Computed values

Crystal; Case; Method; Remark; Result
interstitial C near the interface of SiO2 with the ±c faces of 4H-SiC; interface 1 of 4H-SiC(0001) (Si face) with SiO2, 6.8 Å into the 4H-SiC, 1 C + 2 Si neighbours bonded for q = +2, 1 C + 3 Si for q = -2; HSE06; "one site in one model; this method missed its lab check"; A_iso(C-13) at the site of maximum spin density, q = 0 20.4 MHz
O-vacancy defect near the Al2O3–4H-SiC(0001) interface; 0.5 Å into the amorphous Al2O3 from interface 2, the C face, (000-1), of 4H-SiC against Al2O3, at a site bonded to 1 Al + 1 C; HSE06; "one site in one model; the carrier is trapped on other atoms nearby; this method missed its lab check"; A_iso(C-13) at the site of maximum spin density, q = -1 88.5 MHz